Compound; Space group; Case; Theory; Theoretical bandgap energy [eV]
orthorhombic LuTi2Al3Ga; Fmm2, no. 42; -; OFR2; 0.00
orthorhombic MgNiTh2N4; Pmm2, no. 25; -; DFT-PBEsol; 0.00
monoclinic InGa2BP4; Pm, no. 6; on the lattice of InGa2BAs4; revTPSS; 0.34
Zn2Ge2P3Sb; C2; -; hybrid DFT (HSE06); 1.45
Hf2TiS6; P-3m1; -2% biaxial strain in the (0001) plane; revTPSS; 0.36
tetragonal BaSr2MgAg2; I4mm, no. 107; -; DFT (r2SCAN); 0.00
hexagonal YRu; P6_3/mmc, no. 194; -; DFT-PBEsol; 0.00
MgTiIrGa; F-43m; -1% uniaxial strain along [111]; DD-r2SCANH; 1.46
trigonal Ta2WTi2C5; P3m1, no. 156; -; hybrid DFT (HSE06); 0.00
orthorhombic Zr2TiSiO8; C222, no. 21; -; DFT (r2SCAN); 3.00
orthorhombic MgHN; Ama2, no. 40; -; hybrid DFT (HSE06); 3.97
B2 AuMg; -; -; HSE12; 0.00